BaIr₂Sn₂ (space group I4/mmm), neutral Vac_Ba defect, relative to the pure elements, supercell of 25 atoms | MS-B86bl (remark: doubtful: it includes the strain energy of another functional's geometry) | formation energy: 3.16 eV
Nb5Al3 (space group I4/mcm) | OFR2 (remark: doubtful: it includes the strain energy of another functional's geometry) | formation energy from the elements: -0.28 eV/atom
MgSc₅Cu₆ (space group Immm) | HSE06 | electronic density of states near the Fermi level (within about 0.4 eV): 0.531 states/eV per atom
Sc₁₅Mo₃N₁₆F₂ (space group P1̄), two solute atoms near each other | r2SCAN+SOC | electronic density of states near the Fermi level (within about 0.4 eV): 0.278 states/eV per atom
GaBNP (space group P3m1), neutral Gaᵢ defect, calculated in a cell of 36 atoms | LDA | calculated occupied-unoccupied gap: 0.000 eV
MoCr, (110) slab, about 10 Å thick, with iron in place of the outermost chromium | r²SCAN (remark: doubtful) | magnetic moment: 0.47 μB/atom
PbFAt (space group P4/nmm), two-dimensional crystal, 1 layer thick | PET-MAD-S 1.6 (machine-learned potential) (remark: doubtful: it includes the strain energy of another functional's geometry) | formation energy from the elements: -1.68 eV/atom
zinc aluminate spinel (space group Fd3̄m), Fe_Al defect, on 1 of 16 sublattice sites | HSE06 | lattice parameter a: 8.104 Å | mean dopant-site bond length (CN = 6): 2.007 Å | lattice volume change on a per-atom basis: 0.851 %